Simulation summary

The (100) surface plane of Ag3AsS4 (silver tetrathioarsenate) (space group Pmn2_1) (15.5 Å film) was studied in MS0, where its theoretical bandgap energy equals 1.4 eV.
Within HSE06+D3(BJ), a Zr_Pt⁰ center in PtS6Zr2 (space group P-3m1) (36-atom cell, from the pure elements) (remark: doubtful: it includes the strain energy of another functional's geometry) is found to have a defect formation enthalpy ΔHf of -3.2 eV.